| Compound | Symmetry | Case | Functional | Result |
|---|---|---|---|---|
| LiKO8I2 | R-3m | - | HSE06@PBE | computed E_gap 4.19 eV |
| Pb2SnTiO6 | P4mm | +2% biaxial strain in the (001) plane, other dimensions held | PBEsol | mean nearest-neighbour (NN) spacing 2.061 Å; shortest center-to-vertex distance in the Ti coordination polyhedron 1.742 Å; maximum distance from Ti to its first-shell neighbors 2.001 Å |
| AlCo4Si | P-6m2 | - | SevenNet-0 (machine-learned potential) | stiffness matrix element C44 37.04 GPa |
| HfSSe | P3m1 | +1% biaxial strain in the (0001) plane | PBE+D3(BJ) | min. optical phonon freq. at Γ (imag. as negative) 111.4 cm^-1 |
| AlYO3 | R-3c | - | AM05 | hole conductivity effective mass (directional harmonic mean) 0.934 m_e |
| NbW2S6 | - | sheet, +2.4% uniaxial strain along a shortest lattice vector, other dimensions held | LDA | density of states N(E) averaged over approximately E_F ± 0.2 eV 0.305 states/eV per atom; total energy per atom referenced to zero strain 6.590 meV per atom; 2D uniaxial stress σ (positive in tension) 3.134 N/m |
| Na2CoNiO4 | P-3m1 | - | PW91 | density of states N(E) averaged over approximately E_F ± 0.2 eV 0.339 states/eV per atom; spin polarization near the Fermi level 86.66 %; maximum spin magnetic moment on a single atom 0.790 Bohr magnetons |
| Hf2AgLaO6 | P4/mmm | - | PBE | conduction-band effective mass 0.43 m_e |
| Ga2InAsSb2 | P3m1 | - | PBEsol | density of states N(E) averaged over approximately E_F ± 0.2 eV 0.083 states/eV per atom |
| Pt2GeSi | P2_1/m | -1.5% biaxial strain in the (010) plane | PBE | cell volume per atom 16.0 A^3/atom |
| In2Cu3Ag | Amm2 | +2.4% biaxial strain in the (001) plane | PBEsol | cell length a 4.691 Å; b lattice parameter 4.715 Å; cell parameter along the c axis 8.624 Å; calculated density 9.196 g/cm^3; mean nearest-neighbour (NN) spacing 2.679 Å; shortest center-to-vertex distance in the Ag coordination polyhedron 2.658 Å |
| AlGaSb2 | Cm | - | r2SCAN+D3(BJ) | computed E_gap 0.76 eV |